Simulation summary

formula & case & theory & remark & E$_{seg}$,min (from a bulk Cu substitutional site, negative if bound) [eV] \\
\hline
Ti solute at the Σ5(310)[001] STGB in fcc Cu & one solute per 0.81 nm² of boundary area & DFT (r2SCAN) & this method missed its lab check & -0.82 \\